First-principles data

clean W(110), C atom (bonded to 2 H and 2 C; one of 2 alike) of intact adsorbed BuOH, areal coverage of 0.88 per square nanometer
functional: r²SCAN+rVV10
r(C-H): 1.10 Å
r(C-C): 1.52 Å
height h above the top non-H atom of the adsorbate-free slab: 3.7 Å